We ran r²SCAN ΔSCF on r²SCAN+rVV10 geometries on a surface Co atom (bonded to 9 Co, and to C of the adsorbate; level with the adsorbate-free surface's top heavy atom; one of 2 alike) beside the adsorbed product of the step ZnEt2 → ZnEt* + Et* on bare Co(0001) (coverage 1.19 per nm²) (remark: its lab check passed, but had no case like this; its calibration, in a metal, may not carry over; the product may have lower forms; about the mean of a spin-split line) and found that its Co 2p3/2 binding energy (referenced to the Fermi level, calibrated to one measured line) is 778.37 eV.